First-principles data

Q: What does r²SCAN+rVV10 give for W(NtBu)2(NMe2)2 adsorbed on bare Al(111) (coverage 0.69 × 10¹⁴ cm⁻², molecular state)?
A: The work function change on adsorption is -1.27 eV.